* Hf7S12 (P-1): DFT-r2SCAN elastic constant C24 2.0 GPa, elastic constant C25 -0.3 GPa, elastic constant C26 -0.4 GPa, elastic constant C34 0.3 GPa, elastic constant C35 0.3 GPa, elastic constant C36 -0.3 GPa